First-principles data

* cubic Hf2TcPd in Fm-3m, #225: r²SCAN ρ_calc 13.29 g cm⁻³, energy above the convex hull of competing phases 68 meV per atom, cohesive energy 6.40 eV atom⁻¹, density of states at the Fermi level 0.71 per eV per atom
* Tl3HSe2O8 in C2/m: r²SCAN V/N 16.8 A^3/atom
* orthorhombic PbAlF7 in Imma, #74: r²SCAN (remark: the crystal is unstable) F2 release energy 1.34 eV per molecule
* orthorhombic CdGa2O2 in Cmc2_1, #36: r²SCAN formation energy -1.23 eV atom⁻¹
* YAgOTe in P4/nmm: r²SCAN V/N 20.4 A^3/atom
* monoclinic LaCu3O2(CO3) in C2/m, #12: r²SCAN+rVV10 formation energy -1.63 eV atom⁻¹
* orthorhombic C2NF3 in Pnma, #62: HSE06+D3 V/N 16.3 A^3/atom
* trigonal Cs3Sb2Br9 (caesium antimony bromide) in P-3m1, #164, gap: HSE06, wavelength: 589, thickness: 500: r²SCAN with spin-orbit coupling, by independent particles and with the shift to HSE06's gap, at 589 nm index of refraction at λ = 589 nm with spin–orbit interaction (if hν is below the direct bandgap) 2.39, birefringence Δn at 589 nm for a photon energy below the direct gap with spin-orbit coupling included 0.001
* Cu2FeF6 in P-1: r²SCAN+U formation energy -2.07 eV atom⁻¹
* monoclinic Nb2SiO5 in C2/m, #12: r²SCAN+rVV10 formation energy -2.75 eV atom⁻¹
* rhombohedral MnCo2Al4 in R-3m, #166, (0001) slab: r²SCAN surface energy 1.92 J/m2
* Ba2Nb2O5 in Cmcm: r²SCAN V/N 15.2 A^3/atom
* orthorhombic Ra2RhO5 in Pnma, #62: r²SCAN formation energy -1.85 eV atom⁻¹
* hexagonal Sr2ZnCoO4 in P6_3/mmc, #194: r²SCAN+U total magnetic moment per atom 0.00 Bohr magnetons per atom
* Sr6CaTa4V2O21 in C2: r²SCAN bulk modulus B0 140 GPa
* monoclinic Y2AgIn2 in P2_1/m, #11: r²SCAN V/N 25.5 A^3/atom